DFT results

ordered LiZnAs<sub>0.25</sub>P<sub>0.75</sub> (P-43m)
functional: PET-OMat-S (machine-learned potential)
transverse acoustic velocity v<sub>T</sub> in polycrystalline form: 3.741 km s⁻¹
Debye temperature (elastic): 482.1 K

ZnCdAl4O8 (F-43m)
functional: MACE-MPA-0+D3(BJ) (machine-learned potential)
transverse acoustic velocity v<sub>T</sub> in polycrystalline form: 3.979 km s⁻¹
Debye temperature (elastic): 614.3 K

Zn6MoWN8 (Pm)
functional: SevenNet-l3i5 (machine-learned potential)
transverse acoustic velocity v<sub>T</sub> in polycrystalline form: 2.468 km s⁻¹
Debye temperature (elastic): 355.6 K

Bi4O4IBr3 (Pm)
functional: PBEsol
transverse acoustic velocity v<sub>T</sub> in polycrystalline form: 1.568 km s⁻¹
Debye temperature (elastic): 184.4 K

ordered In<sub>0.75</sub>Ga<sub>0.25</sub>As<sub>0.5</sub>P<sub>0.5</sub> (Amm2)
functional: PBEsol
transverse acoustic velocity v<sub>T</sub> in polycrystalline form: 2.484 km s⁻¹
Debye temperature (elastic): 280.7 K

CdHg3Zn2Te6 (P1)
functional: PET-MAD-S 1.6 (machine-learned potential)
transverse acoustic velocity v<sub>T</sub> in polycrystalline form: 1.554 km s⁻¹
Debye temperature (elastic): 161.8 K

ordered SnSe<sub>1.75</sub>S<sub>0.25</sub> (R3m)
functional: PBE
transverse acoustic velocity v<sub>T</sub> in polycrystalline form: 1.926 km s⁻¹
Debye temperature (elastic): 210.2 K

ordered Al<sub>0.5</sub>In<sub>0.5</sub>P<sub>0.25</sub>As<sub>0.75</sub> (Pmm2)
functional: PBE
transverse acoustic velocity v<sub>T</sub> in polycrystalline form: 2.757 km s⁻¹
Debye temperature (elastic): 310.0 K

In4P3N (P-43m)
functional: r2SCAN
transverse acoustic velocity v<sub>T</sub> in polycrystalline form: 2.638 km s⁻¹
Debye temperature (elastic): 309.3 K

Nb<sub>8</sub>C<sub>7</sub>N (P-3m1)
functional: SevenNet-0 (machine-learned potential)
transverse acoustic velocity v<sub>T</sub> in polycrystalline form: 3.439 km s⁻¹
Debye temperature (elastic): 512.7 K

Rb<sub>4</sub>ClF<sub>3</sub> (Pm-3m)
functional: PBE+D3
transverse acoustic velocity v<sub>T</sub> in polycrystalline form: 1.744 km s⁻¹
Debye temperature (elastic): 191.6 K

AlInO<sub>3</sub> (R3c)
functional: SevenNet-l3i5 (machine-learned potential)
transverse acoustic velocity v<sub>T</sub> in polycrystalline form: 3.924 km s⁻¹
Debye temperature (elastic): 592.5 K

AlIn2GaN4 (P-42m)
functional: PBEsol
transverse acoustic velocity v<sub>T</sub> in polycrystalline form: 3.532 km s⁻¹
Debye temperature (elastic): 498.9 K

ordered Cd<sub>0.8</sub>Hg<sub>0.2</sub>Te<sub>0.2</sub>Se<sub>0.8</sub> (Cm)
functional: PET-OMat-S+D3(BJ) (machine-learned potential)
transverse acoustic velocity v<sub>T</sub> in polycrystalline form: 1.472 km s⁻¹
Debye temperature (elastic): 159.1 K

Li8SbAsV2O12 (C2)
functional: PET-OMat-S (machine-learned potential)
remark: not the ground state
transverse acoustic velocity v<sub>T</sub> in polycrystalline form: 3.476 km s⁻¹
Debye temperature (elastic): 546.6 K

ordered Sn<sub>0.5</sub>Si<sub>0.25</sub>Ge<sub>0.25</sub>O<sub>2</sub> (P1)
functional: SevenNet-l3i5 (machine-learned potential)
transverse acoustic velocity v<sub>T</sub> in polycrystalline form: 1.954 km s⁻¹
Debye temperature (elastic): 241.2 K

ordered Sr<sub>0.25</sub>Ca<sub>0.75</sub>Pb<sub>3</sub> (Im-3m)
functional: PET-OMAD-S (machine-learned potential)
transverse acoustic velocity v<sub>T</sub> in polycrystalline form: 1.248 km s⁻¹
Debye temperature (elastic): 135.4 K

Ag<sub>3</sub>NbTe<sub>2</sub>S<sub>2</sub> (Cmm2)
functional: PBEsol
transverse acoustic velocity v<sub>T</sub> in polycrystalline form: 1.617 km s⁻¹
Debye temperature (elastic): 176.2 K

Cd2HgSe3 (P3m1)
functional: PBEsol
remark: doubtful: the k-mesh, or the interpolation on it, may be too coarse
transverse acoustic velocity v<sub>T</sub> in polycrystalline form: 1.455 km s⁻¹
Debye temperature (elastic): 160.3 K

Li<sub>8</sub>Na<sub>4</sub>Hg<sub>3</sub>Pb (Pm-3m)
functional: PET-OMat-S (machine-learned potential)
transverse acoustic velocity v<sub>T</sub> in polycrystalline form: 1.333 km s⁻¹
Debye temperature (elastic): 161.1 K

Co4PdPtNi8 (P2/m)
functional: EAM (force field)
transverse acoustic velocity v<sub>T</sub> in polycrystalline form: 2.562 km s⁻¹
Debye temperature (elastic): 377.8 K

ZnCd3Ge2Si2O12 (P1)
functional: MACE-MPA-0 (machine-learned potential)
transverse acoustic velocity v<sub>T</sub> in polycrystalline form: 3.936 km s⁻¹
Debye temperature (elastic): 607.7 K

ordered Al<sub>0.75</sub>Ga<sub>0.25</sub>As<sub>0.5</sub>Sb<sub>0.5</sub> (Pmm2)
functional: PET-MAD-S 1.6 (machine-learned potential)
transverse acoustic velocity v<sub>T</sub> in polycrystalline form: 2.770 km s⁻¹
Debye temperature (elastic): 309.3 K

ordered GaAl<sub>0.25</sub>In<sub>0.75</sub>O<sub>3</sub> (R3)
functional: MACE-MPA-0 (machine-learned potential)
transverse acoustic velocity v<sub>T</sub> in polycrystalline form: 3.426 km s⁻¹
Debye temperature (elastic): 513.9 K